{"formula": "CeTh4O10", "sg": "I4/mmm", "case": "(102) surface", "xc": "r2SCAN", "specific surface energy [J/m2]": 1.2}
{"formula": "monoclinic CuNi5S4", "sg": "#5", "case": "(1 0 0)-oriented surface, spin-restricted", "xc": "PBEsol", "specific surface energy [J/m2]": 0.9}
{"formula": "Cs2Ge2Te5", "sg": "P213", "case": "(110) surface", "xc": "r2SCAN+rVV10", "specific surface energy [J/m2]": 0.2}
{"formula": "tetragonal CuMnS2", "sg": "#122", "case": "(1 1 2)-oriented surface", "xc": "r2SCAN", "specific surface energy [J/m2]": 0.6}
{"formula": "orthorhombic ThCu5Sn", "sg": "#62", "case": "(0 1 1)-oriented surface", "xc": "r2SCAN+rVV10", "specific surface energy [J/m2]": 1.7}
{"formula": "cubic GaSn7", "sg": "#215", "case": "(2 1 1)-oriented surface", "xc": "r2SCAN", "specific surface energy [J/m2]": 0.7}
{"formula": "tetragonal Ru2TiSb", "sg": "#139", "case": "(1 1 2)-oriented surface", "xc": "r2SCAN+rVV10", "specific surface energy [J/m2]": 1.4}
{"formula": "orthorhombic SO2Cl2 (sulfuryl dichloride)", "sg": "#43", "case": "(1 0 0)-oriented surface", "xc": "r2SCAN+rVV10", "specific surface energy [J/m2]": 0.1}
{"formula": "hexagonal GaAlSi2As2", "sg": "#186", "case": "(11-21)-oriented surface", "xc": "r2SCAN+rVV10", "remark": "may be polar", "specific surface energy [J/m2]": 1.2}
{"formula": "orthorhombic CdSbAs", "sg": "#24", "case": "(0 1 0)-oriented surface", "xc": "r2SCAN+rVV10", "specific surface energy [J/m2]": 0.6}
{"formula": "tetragonal Cd2TeSe", "sg": "#122", "case": "(1 0 2)-oriented surface", "xc": "r2SCAN+rVV10", "specific surface energy [J/m2]": 0.4}
{"formula": "Cs4MgBi2", "sg": "I4/mcm", "case": "(210) surface", "xc": "r2SCAN", "remark": "perhaps lowered by a distortion", "specific surface energy [J/m2]": 0.1}
{"formula": "orthorhombic TiSe5", "sg": "#42", "case": "(0 1 0)-oriented surface", "xc": "r2SCAN+D4", "remark": "perhaps lowered by a distortion", "specific surface energy [J/m2]": 0.3}
{"formula": "Ba3Y4O9", "sg": "R3", "case": "(02-27) surface", "xc": "r2SCAN", "specific surface energy [J/m2]": 1.0}
{"formula": "L12 Pt3Ga", "case": "(2 2 1)-oriented surface", "xc": "r2SCAN", "specific surface energy [J/m2]": 1.7}
{"formula": "MgBeGeSiN4", "sg": "Pc", "case": "(230) surface", "xc": "r2SCAN", "remark": "may be polar", "specific surface energy [J/m2]": 2.2}
{"formula": "tetragonal FeCo5Ga4", "sg": "#123", "case": "(1 0 5)-oriented surface", "xc": "r2SCAN", "specific surface energy [J/m2]": 1.9}
{"formula": "trigonal SrI2·6H2O", "sg": "#150", "case": "(10-11)-oriented surface", "xc": "r2SCAN+rVV10", "specific surface energy [J/m2]": 0.2}
{"formula": "gamma′-Fe4N", "sg": "Pm-3m", "case": "(111) surface", "xc": "r2SCAN", "specific surface energy [J/m2]": 2.1}
{"formula": "tetragonal BeGa2O4", "sg": "#122", "case": "(1 0 1)-oriented surface", "xc": "r2SCAN", "specific surface energy [J/m2]": 1.5}
{"formula": "rhombohedral AlGe8As", "sg": "#160", "case": "(11-23)-oriented surface", "xc": "r2SCAN+rVV10", "remark": "may be polar", "specific surface energy [J/m2]": 1.3}
{"formula": "NaOCN", "sg": "R3m", "case": "(02-21) surface", "xc": "r2SCAN+rVV10", "specific surface energy [J/m2]": 0.4}
{"formula": "orthorhombic BaBiFeTiO6", "sg": "#26", "case": "(1 1 1)-oriented surface", "xc": "r2SCAN+U", "remark": "perhaps lowered by a distortion", "specific surface energy [J/m2]": 1.1}
{"formula": "rhombohedral TiSeS", "sg": "#160", "case": "(11-20)-oriented surface", "xc": "r2SCAN+rVV10", "specific surface energy [J/m2]": 0.9}